crystal & symmetry & system & method & remark & result & observed \\
\hline
1T-NiTe$_{2}$ & #164 & - & PBE & - & near-Fermi-level density of states (DOS, window half-width ≈ 0.4 eV) 0.543 states/eV per atom & - \\
rhombohedral Au$_{5}$Sn & #155 & $\mathrm{Au_{Sn}}^{0}$ defect, 24-atom cell & PBE & - & near-Fermi-level density of states (DOS, window half-width ≈ 0.4 eV) 0.299 states/eV per atom & - \\
Ge4SiC & P3m1 & neutral Si-on-C antisite, 24-atom cell & PBEsol & - & near-Fermi-level density of states (DOS, window half-width ≈ 0.4 eV) 0.117 states/eV per atom & - \\
monoclinic TaZrS$_{4}$ & #10 & - & PBE+D3(BJ) & - & near-Fermi-level density of states (DOS, window half-width ≈ 0.4 eV) 0.355 states/eV per atom & - \\
tetragonal KSnO$_{3}$ & #99 & - & PBE+D3 & doubtful & near-Fermi-level density of states (DOS, window half-width ≈ 0.4 eV) 0.758 states/eV per atom & - \\
cubic MgAg$_{2}$Al & #225 & $\mathrm{Pd_{Ag}}$ defect, 1 in 16 & PBEsol & - & near-Fermi-level density of states (DOS, window half-width ≈ 0.4 eV) 0.236 states/eV per atom & - \\
PtNiCuAl3 & R3m & Pb substituting for Pt, 25% Pb & rSCAN & - & near-Fermi-level density of states (DOS, window half-width ≈ 0.4 eV) 0.450 states/eV per atom & - \\
rhombohedral ordered In$_{0.5}$Al$_{0.5}$P$_{0.25}$Sb$_{0.75}$ & #160 & $\mathrm{Ge_{P}}$ defect, 1 in 4 & optB88-vdW & - & near-Fermi-level density of states (DOS, window half-width ≈ 0.4 eV) 0.153 states/eV per atom & - \\
Mn3AlC & Pm-3m & - & PBEsol & - & near-Fermi-level density of states (DOS, window half-width ≈ 0.4 eV) 0.867 states/eV per atom; spin polarisation near the Fermi level -25.22 %; maximum local spin moment 1.283 μB & ordered moment 1.25 μB (perovskite type, for Mn) \\
tetragonal ordered Cs$_{0.25}$Na$_{0.75}$ & #123 & - & WC & - & near-Fermi-level density of states (DOS, window half-width ≈ 0.4 eV) 0.698 states/eV per atom & - \\
trigonal Ta$_{3}$VZr$_{4}$C$_{4}$N$_{4}$ & #156 & - & r2SCAN & - & near-Fermi-level density of states (DOS, window half-width ≈ 0.4 eV) 0.436 states/eV per atom; spin polarisation near the Fermi level 17.93 % & - \\
monoclinic Nb$_{4}$CN$_{3}$ & #8 & - & RPBE & - & near-Fermi-level density of states (DOS, window half-width ≈ 0.4 eV) 0.354 states/eV per atom & - \\